First-principles data

* V_N near the Si3N4/GaN interface on the polar faces of GaN, a-Si3N4/GaN(0001) Ga-face, interface 1, 5.5 Å into the a-Si3N4, site bonded to 3 Si, EF = E_VBM(GaN), N2 molecule reference: r²SCAN (remark: one site in one model; not checked against measurements) formation energy of the defect with charge q = +1 0.35 eV
* nitrogen substituting for oxygen in amorphous indium gallium oxide with In:Ga = 1:5, site: O, original bonds: Ga 1.89/1.93/2.06/2.28 Å, Fermi level: CBM, reference states: ½N2 and ½O2: DD-PBE0 (remark: a learned potential made the glass; not checked against measurements, and a related check on crystals missed; one site in one model) formation energy at charge -1 3.22 eV
* N2_i molecule in a-In-Ga-Zn-O at an In:Ga:Zn atomic ratio of 2:1:3, at a site beside a void where it rests at charge 0 as an N2 molecule, with N bonded to Zn at 2.48 Å, and N bonded to Zn at 2.41 Å, Fermi level at the conduction band minimum, against N2 gas: HSE06 (relaxed in HSE06) (remark: a learned potential made the glass; not checked against measurements; without dispersion; one site in one model) formation energy at charge 0 1.46 eV
* CHCCCHCHC/Ir(211): r2SCAN+rVV10//rev-vdW-DF2 (remark: the same calculation in rev-vdW-DF2 missed its lab check) ΔE_form (ref. CH4(g) and H2(g)) 6.24 eV
* CH3NCH adsorbed on the Mo/N-terminated (001) surface of β-Mo2N: optB88-vdW//rev-vdW-DF2 (remark: the same calculation in rev-vdW-DF2 missed its lab check) ΔEf (vs. CH4(g), NH3(g), H2(g)) 1.00 eV
* one N atom replacing one O atom in amorphous In-Ga-Zn oxide (In:Ga:Zn atomic ratio 2:2:1), Fermi level at the conduction band edge, reference states ½N2 and ½O2, oxygen site with original nearest neighbors Ga (1.86 Å) and In (2.09, 2.23 Å): r²SCAN (remark: a learned potential made the glass; not checked against measurements, and a related check on crystals missed; one site in one model) formation energy at charge -1 3.94 eV
* nitrogen substituting for oxygen in amorphous indium gallium oxide with In:Ga = 2:1, at an O site with original Ga–O bonds of 1.92 and 1.93 Å and In–O bonds of 2.12 and 2.17 Å, EF at the CBM, referenced to ½N2 and ½O2: DD-PBE0 (remark: a learned potential made the glass; not checked against measurements, and a related check on crystals missed; a single hole may be bound too weakly; one site in one model) formation energy at charge 0 5.17 eV
* one N atom replacing one O atom in amorphous In-Ga-Zn oxide (In:Ga:Zn atomic ratio 2:1:2), O site with d(O–Zn) = 1.88 Å, d(O–Ga) = 2.07 Å and d(O–In) = 2.16, 2.34 Å in the defect-free cell, εF at CBM, μ = ½E(N2) and ½E(O2): HISS (remark: a learned potential made the glass; not checked against measurements, and a related check on crystals missed; a single hole may be bound too weakly; one site in one model) formation energy at charge 0 4.73 eV
* CH adsorbed on Si-terminated TiSi(210) (axes b < c < a): optB88-vdW//rev-vdW-DF2 (remark: the same calculation in rev-vdW-DF2 missed its lab check) ΔE_form (ref. CH4(g) and H2(g)) 1.17 eV
* HCOO adsorbed on the (0001) face of ruthenium already covered with 1.9 cyclopentadienyl ligands per square nanometer, slab cell with a surface area of 1.59 nm²: optB88-vdW//rev-vdW-DF2 (remark: the same calculation in rev-vdW-DF2 missed its lab check on clean surfaces) ΔEf (vs. H2O(g), CH4(g), H2(g)) 0.29 eV
* CHOH adsorbed on Ni(111): RPBE//rev-vdW-DF2 (remark: the same calculation in rev-vdW-DF2 missed its lab check) ΔEf (vs. CH4(g), H2O(g), H2(g)) 2.18 eV
* fluorine substituting for oxygen in amorphous indium zinc oxide with In:Zn = 1:1, O site originally coordinated by three Zn (1.92, 1.96, 2.04 Å) and one In (2.21 Å), EF at the CBM, referenced to ½F2 and ½O2: r²SCAN (remark: a learned potential made the glass; not checked against measurements; one site in one model; includes a lasting rearrangement of the glass) formation energy at charge +1 -1.78 eV
* F interstitial defect in amorphous InGaZnO4, cooling rate = 270 K/ps, fluoride site at q = -1, bond lengths F–Zn 2.21 Å, F–In 2.21 and 2.28 Å, Fermi level at the CBM, relative to ½F2: HSE (remark: a learned potential made the glass; not checked against measurements; one site in one model) formation energy at charge -1 -3.20 eV
* self-trapped holes (a peroxide at charge +2) in amorphous Ga2O3, on atoms within a few Å of an O site at the top of the valence band, originally bonded to Ga at 1.78 Å, Ga at 1.92 Å, Ga at 1.94 Å, Fermi level at the conduction band minimum, against the perfect film: HSE (remark: a learned potential made the glass; not checked against measurements, and a related check on crystals missed; one site in one model) formation energy at charge +2 4.47 eV
* atomic H adsorbed on Al/Sc-terminated Al3Sc(111) precovered with 13.8 Al per nm², 1.16 nm² cell: optB88-vdW//rev-vdW-DF2 (remark: the same calculation in rev-vdW-DF2 missed its lab check on clean surfaces) H2(g)-referenced formation energy 0.06 eV, weakening of adsorption relative to the clean surface (positive if weaker) 0.49 eV
* surface-bound SiH2OCH3 on silicon-terminated TaSi2(10-12): RPBE//rev-vdW-DF2 (remark: the same calculation in rev-vdW-DF2 missed its lab check; the surface itself rearranges) ΔE_form (ref. CH4(g), H2O(g), SiH4(g), H2(g)) 0.32 eV
* O_i defect in amorphous Ga-Zn oxide, cation ratio Ga:Zn = 2:1, Fermi level at the CBM, chemical potential set by ½O2, site forming a peroxide-type O–O dimer in the 0 charge state, one atom with bond lengths of 1.90 Å to Ga and 2.15 and 2.31 Å to Zn, the other 2.01 and 2.04 Å to Zn: HSE (remark: a learned potential made the glass; not checked against measurements, and a related check on crystals missed; a single hole may be bound too weakly; one site in one model) formation energy at charge -1 -0.47 eV
* surface-bound AlCl4 on aluminum-terminated Al3Ti(110): rev-vdW-DF2 (remark: this method missed its lab check; some starts fell apart, so it may be short-lived) E_form (ref. Al(s), HCl(g), H2(g)) -6.17 eV
* nitrogen substituting for oxygen in amorphous gallium zinc oxide with Ga:Zn = 5:1, site: O, original coordination: 3 Ga (1.81, 1.87, 1.96 Å), Fermi level: CBM, reference states: ½N2 and ½O2: DD-PBE0 (remark: a learned potential made the glass; not checked against measurements, and a related check on crystals missed; one site in one model) formation energy at charge +1 7.04 eV, formation energy at charge -1 2.62 eV
* cyclo[CH2CH2CH2CHCHCH] adsorbed on Ru/Si-terminated CsCl-type RuSi(110): optB88-vdW//rev-vdW-DF2 (remark: the same calculation in rev-vdW-DF2 missed its lab check) ΔE_form (ref. CH4(g) and H2(g)) 4.86 eV
* nitrogen substituting for oxygen in amorphous indium zinc oxide with In:Zn = 1:2, at an O site originally bonded to Zn at 1.93 Å, Zn at 2.07 Å, Zn at 2.07 Å, Zn at 2.15 Å, Zn at 2.16 Å, Fermi level at the conduction band minimum, against ½N2 and ½O2: r²SCAN (remark: a learned potential made the glass; not checked against measurements, and a related check on crystals missed; a single hole may be bound too weakly; one site in one model) formation energy at charge 0 4.25 eV
* Ti(NH)I on the N/Ti-terminated (100) surface of TiN: rev-vdW-DF2 (remark: this method missed its lab check) formation energy referenced to solid Ti and gas-phase HI, NH3 and H2 -2.45 eV
* cyclic fragment cyclo[CH2CH2CH2CHCH2CH2CHCH] on the Si-terminated PtSi(011) slab (cell axes b < a < c): optB88-vdW//rev-vdW-DF2 (remark: the same calculation in rev-vdW-DF2 missed its lab check) ΔE_form (ref. CH4(g) and H2(g)) 5.38 eV
* NH(ads) on Si-terminated TiSi2(111), C54 phase: rev-vdW-DF2 (remark: this method missed its lab check) ΔE_form (ref. NH3(g) and H2(g)) -0.49 eV
* CH3C(O)CC(CH3)O on the Al/Rh-terminated (110) surface of RhAl: optB88-vdW//rev-vdW-DF2 (remark: the same calculation in rev-vdW-DF2 missed its lab check) ΔEf (vs. CH4(g), H2O(g), H2(g)) 4.14 eV
* CH3NC(CH2)NCH3 on Si-terminated CoSi2(111) with 5.4 Cl atoms per nm² preadsorbed, slab cell with a surface area of 1.12 nm²: RPBE//rev-vdW-DF2 (remark: the same calculation in rev-vdW-DF2 missed its lab check on clean surfaces; the surface itself rearranges; the layer has a lower arrangement that the search missed) ΔEf (vs. CH4(g), NH3(g), H2(g)) 4.97 eV, weakening of adsorption relative to the clean surface (positive if weaker) -0.81 eV
* amorphous indium gallium zinc oxide (In:Ga:Zn = 4:1:1 in atomic ratio) with interstitial fluorine, fluoride site in the -1 state, F bound to 2 In (2.20, 2.26 Å), EF at the CB edge, ref. ½F2: HSE06 (relaxed in HSE06) (remark: a learned potential made the glass; not checked against measurements; one site in one model; includes a lasting rearrangement of the glass) formation energy at charge -1 -2.87 eV
* V_O near the m-HfO2(001)/a-SiO2 interface, 0.2 Å into the monoclinic HfO2 from interface 1, at a site bonded to 2 Hf + 1 Si, Fermi level at the VBM of monoclinic HfO2, against O2 molecules: r²SCAN (remark: one site in one model; not checked against measurements) formation energy of the defect with charge q = +1 3.82 eV, formation energy of the defect with charge q = 0 5.79 eV, formation energy of the defect with charge q = -1 10.26 eV
* CH3NH on the Al/Co-terminated (110) surface of CoAl: RPBE//rev-vdW-DF2 (remark: the same calculation in rev-vdW-DF2 missed its lab check) ΔEf (vs. CH4(g), NH3(g), H2(g)) 1.15 eV
* SiHN(C(CH3)(NCH3))(CH3) adsorbed on the mixed Ni/Si-terminated NiSi(111) surface: optB88-vdW//rev-vdW-DF2 (remark: the same calculation in rev-vdW-DF2 missed its lab check; the surface itself rearranges) ΔE_form (ref. CH4(g), NH3(g), SiH4(g), H2(g)) 2.08 eV
* F on O's site in amorphous In-Ga-Zn oxide (In:Ga:Zn = 3:1:2), at an O site originally bonded to In at 2.10 Å, In at 2.18 Å, In at 2.21 Å, In at 2.27 Å, Fermi level at the conduction band minimum, against ½F2 and ½O2: HISS (remark: a learned potential made the glass; not checked against measurements; one site in one model) formation energy at charge +1 -0.89 eV
* nitrogen substituting for oxygen in amorphous gallium zinc oxide with Ga:Zn = 1:5, O site originally coordinated by Ga (1.87 Å) and three Zn (2.02, 2.03, 2.12 Å), EF at the CBM, referenced to ½N2 and ½O2: HISS (remark: a learned potential made the glass; not checked against measurements, and a related check on crystals missed; a single hole may be bound too weakly; one site in one model) formation energy at charge 0 4.90 eV